Calculated properties

According to r2SCAN+rVV10, Sn3Te2S [P-3m1] has a bulk modulus of 50 GPa.

According to r2SCAN meta-GGA, diamond (carbon) has a bulk modulus of 451 GPa. Experimentally, it has a bulk modulus of 442 GPa (diamond, isothermal).